DFT results

| formula | space group | system | functional | result |
|---|---|---|---|---|
| Ca6ZrSe8 | Fm-3m | - | Boltzmann equation in r²SCAN | relative coherence contribution to the lattice thermal conductivity at 300 K (BTE, r2SCAN) 7.65 %; κL,max/κL,min at 300 K (r2SCAN, BTE) 1.00; lattice thermal conductivity along the least conductive direction at 300 K (BTE, r2SCAN) 4.08 W/(m K); r2SCAN BTE mode-averaged phonon linewidth normalized by frequency at 300 K 1.25 %; average κL at 300 K (BTE, r2SCAN) 4.08 W/(m K); average lattice thermal conductivity at 300 K for a grain size of 20 nm (r2SCAN) 2.01 W/(m K) |
| Ta3O7F | Cmm2 | temperature: 300 | HSE06 | maximum directional lattice thermal conductivity κ_lat at T = 300 K (BTE with HSE06 force constants) 16.63 W/(m K); average isotopically pure lattice thermal conductivity at 300 K (BTE, HSE06) 10.49 W/(m K); τ_4ph⁻¹/τ_tot⁻¹ for heat-carrying phonons at T = 300 K (HSE06, Boltzmann equation) 12.8 %; HSE06 BTE mean free path Λ50 at 50% thermal conductivity accumulation at 300 K 19.9 nm; HSE06 lattice thermal conductivity in the a direction at 300 K from the phonon BTE 7.40 W/(m K); κph,b (300 K, HSE06 BTE) 7.44 W/(m K) |
| Ba3Lu2In2O9 | R32 | - | r²SCAN | max. k_t² 0.2 %; piezoelectric charge coefficient d33 along the direction of its maximum 1.1 pC/N; maximum longitudinal piezoelectric stress coefficient 0.33 C/m²; largest transverse piezoelectric stress coefficient e31,f of a film clamped in plane 0.79 C/m²; maximum longitudinal piezoelectric voltage coefficient 4.5 mV m/N; hydrostatic piezoelectric strain constant 0.0 pC/N |
| neodymium orthoferrite (NdFeO3) | - | - | r²SCAN+U | shear modulus 86 GPa; Young's modulus E 222 GPa |